Simulation summary

hexagonal Cu₂Pd₃Y (P6/mmm, no. 191) by r2SCAN -> formation energy -0.46 eV/atom
Ni2InAl (P4/mmm) by r2SCAN -> formation energy -0.38 eV/atom
SrYAu (P4/nmm) by r2SCAN -> formation energy -0.58 eV/atom
tetragonal AlPtLaN (P4/nmm, no. 129) by r2SCAN -> formation energy -1.35 eV/atom
orthorhombic Pt₅RhMg₆ (Cmmm, no. 65) by r2SCAN -> formation energy -0.85 eV/atom
tetragonal AgIrBa₂N (P4/mmm, no. 123) by r²SCAN+rVV10 -> formation energy -0.57 eV/atom
RbBi2Cl7 (Cmmm) by r²SCAN+rVV10 -> formation energy -1.43 eV/atom
trigonal In₃Ca₉N₂ (P-3m1, no. 164) by r2SCAN -> formation energy -0.72 eV/atom